Simulation summary

[transition-state theory on optB88-vdW//r²SCAN+rVV10 (no better than guessing on published processes)] bare W(110) versus amorphous Si3N4 with 4.3 NH2 and 4.3 NH per nm², initial uptake of HfI4 after the inhibitor (dimethylamino)trimethylsilane (100 Pa; a layer with a one-molecule gap in each cell wherever it stays), precursor at 10 Pa (remark: r2SCAN+rVV10 missed its lab check on sticking probabilities; first steps on ideal surfaces, not a film's selectivity; one patch of a glass that a learned potential made; the slab has a lower form; this approach missed its lab check on selectivity; uptake on Si3N4 may be too high; uptake on W(110) may be too high): log10 of the uptake rate on W(110) over that on Si3N4 (150 °C) = 0.0, log10 of the uptake rate on W(110) over that on Si3N4 (250 °C) = 0.0, log10 of the uptake rate on W(110) over that on Si3N4 (350 °C) = 0.0